How well do first-principles methods describe Ti2CdC (P63/mmc)?

Lattice constant c. Calculations give 14.46 Å with r2SCAN. In the lab it is 14.41 Å (H phase (Cr2AlC type)).

Lattice constant a. Calculations give 3.091 Å with r2SCAN. Measurements give 3.1 Å (MAX phase).